First-principles data

Task: estimate the rev-vdW-DF2 result for the reaction Al(acac)(CH3)2* → Al(acac)(CH3)* + CH3* on Mo(111) (acac: acetylacetonate) (remark: this method missed its lab check).
Answer: energy barrier for the surface reaction from the adsorbed initial state 0.57 eV and Ea,app (from the gas-phase reactant) -2.47 eV

Q: What does RPBE//rev-vdW-DF2 give for *BCl2 → *BCl + *Cl over Ru(0001)?
A: The energy barrier for the surface reaction from the adsorbed initial state is 0.08 eV.